According to ωB97M-V//ωB97X-D3(BJ), O-atom loss on electron ionization of gaseous MoO2I2 (products: MoOI2⁺ + O + 2 e⁻) (remark: not checked against measurements) has a thermodynamic energy threshold E_thr at 0 K of 14.52 eV.
According to rev-vdW-DF2, the cyclo-C(CHCH2)CHCHCHCH adsorption structure on Ir(111) has a q_ads (Bader) of -0.24 e, a ΔΦ_ads at an area of 1.03 nm² per adsorbate of -1.24 eV and a highest adsorbate normal-mode frequency (harmonic approximation) of 3102 cm^-1.